Simulation summary

G₀W₀@r2SCAN gives TaBa2O3N (Cmcm) a calculated difference between the direct and fundamental G0W0 band gaps without excitonic effects of 0.00 eV.
G₀W₀@r2SCAN predicts that InCl (Cmcm) has a calculated difference between the direct and fundamental G0W0 band gaps without excitonic effects of 0.12 eV.
G₀W₀@r2SCAN predicts that SrB2O3F2 (P6_3cm) has a calculated difference between the direct and fundamental G0W0 band gaps without excitonic effects of 0.03 eV.
G₀W₀@r2SCAN predicts that ordered Cs0.625Na0.375Br (Pmmm) has a calculated difference between the direct and fundamental G0W0 band gaps without excitonic effects of 0.02 eV.